Calculated properties

Formula; Symmetry; System; Theory; Remark; E_surf [J/m^2]
CaAl2Si2-type Mg2BaAs2(11-20) surface; P-3m1, #164; slab thickness = 13.4 Å; PET-OMat-S (machine-learned potential); -; 0.62
Hf4NbZn5; P4/mmm; (101) surface, 13.0 Å film; BEEF-vdW; doubtful: it includes the strain energy of another functional's geometry; 1.86